Formula & Symmetry & System & Method & Remark & Isotropic hyperfine constant a$_{iso}$ of ¹³⁹La [MHz] & ¹³⁹La dipolar hyperfine term A$_{dip}$ (A∥ = A$_{iso}$ + 2A_dip) [MHz] \\
\hline
hexagonal lanthanum oxide & P$\bar{3}$m1 & oxygen divacancy, charge +1, spin 1/2, on the O site with 6 La at a mean 2.73 Å and the O site with 4 La at a mean 2.39 Å, about Cs symmetry, nucleus: La with 6 O at 2.33 to 2.76 Å, 3.75 Å from the atom with the most spin & r²SCAN on HSE06 geometries & hardly checked against measurements for such a metal; the orbital term is left out, and may be large; the isotropic part lacks core polarization & -142 & -13.2 \\